Computed values

Crystal & Space group & Theory & Density of states within about 0.2 eV of the Fermi energy [states/eV per atom] & Near-E$_{F}$ spin polarization [%] & Maximum spin magnetic moment on a single atom [μ_B] \\
\hline
Ir$_{3}$Co$_{4}$Ni & P4mm, tetragonal & DFT (r2SCAN) & 1.196 & -35.32 & 2.060 \\
NbFe4Co & F-43m & DFT (r2SCAN) & 1.027 & -59.80 & 2.424 \\